Calculated properties

Q: What does HSE give for calcium ferrite (CaFe₂O₄) in Cmcm, orthorhombic?
A: The calculated band gap is 2.99 eV.
When CaFe2O4 (Pnma) is measured, the band gap is 1.9 eV (p-type).

Task: estimate the HSE result for Li₄NBr in R3̄m, rhombohedral.
Answer: calculated band gap 2.77 eV

Task: estimate the HSE result for Mn3Ti3Sn2O16 in Cm.
Answer: calculated band gap 3.37 eV

Task: estimate the r2SCAN+rVV10 result for Rb₄Y₃PaSe₈ in R3̄m, rhombohedral.
Answer: calculated band gap 0.00 eV

Task: estimate the HSE result for Cu₃MnTe₄ in P4̄3m, cubic.
Answer: calculated band gap 0.00 eV

Task: estimate the GW (G0W0@r2SCAN) result for post-aragonite strontium carbonate in Pmmn, orthorhombic.
Answer: calculated band gap 8.10 eV

Task: estimate the HSE result for NiMn₃Cr₈S₁₆ in R3m, rhombohedral.
Answer: calculated band gap 1.51 eV

Task: estimate the HSE result for BiSc3(BO3)4 in R32.
Answer: calculated band gap 5.23 eV